Simulation summary

[HSE] BaAu2Si (Pm): theoretical band gap = 0.00 eV
[r2SCAN+rVV10] C13H14MnNO3 (C2): mean Bader charge (N) = -1.27 e, mean Bader charge (H) = 0.07 e, mean Bader charge (Mn) = 1.03 e, mean Bader charge (C) = 0.22 e, mean Bader charge (O) = -1.24 e